Simulation summary

[DD-r2SCAN] magnesium oxide, defect pair of oxygen-site nitrogen and hydrogen in an interstitial position (N_O–H_i), in its lowest form at each charge (remark: not checked against measurements): relaxation volume at charge +1, Fermi level at the top of the valence band = 6.5 Å³, relaxation volume ΔV_rel of the +1 charge state, Fermi energy at the conduction band edge = 16.8 Å³
[r2SCAN+rVV10 with HSE06 band edges] arsenic selenide (space group C2/m), arsenic-site indium (InAs), on the 4i site with 6 Se neighbours at a mean 2.68 Å, in the growth that favours it most, with chemical potentials relative to the elements of -1.37 eV for In and 0 eV for As (remark: not checked against measurements): charge-state 0 formation energy (EF at the VB maximum) = 0.03 eV, defect formation energy at mid-gap = 0.03 eV
[HISS] silicon, tantalum in an interstitial position (Ta_i), net spin 2 μB at charge +1 and 1 μB at charge 0 (remark: the spin is unsure; this method missed its lab check): (+1/0) thermodynamic transition level above the valence band edge = 0.88 eV, (+1/0) thermodynamic transition level below the conduction band edge = 0.54 eV [expt.: Si (Fd-3m): defect level below the conduction band = 0.58 eV (for Ta, donor, interstitial), defect level below the conduction band = 0.58 eV (for Ta, donor, probably interstitial)]
[PBEsol on r2SCAN geometries] ZnO (space group P63mc), inclusion of four cubically stacked layers on (0001), both faces together (remark: not checked against measurements): fault energy per unit area = 107 mJ/m²